crystal; theory; remark; forward activation barrier from the adsorbed reactant [eV]; saddle-point energy with respect to the gaseous reactant [eV]
CH₃F* → CH₃* + F* on the Si/Ti-terminated C54-TiSi₂(131) surface (lattice parameters a < b < c); r²SCAN+rVV10//rev-vdW-DF2; "the same calculation in rev-vdW-DF2 missed its lab check; a structure isn't fully relaxed"; 0.52; -0.40